MgGaAlO₄ (space group Imma) | DFT (r2SCAN) (remark: without LO-TO splitting) | highest optical phonon frequency at Γ: 733 1/cm
Mo₂SiGe₃ (space group Cm) | PET-OMAD-S (machine-learned potential) (remark: without LO-TO splitting) | highest optical phonon frequency at Γ: 337 1/cm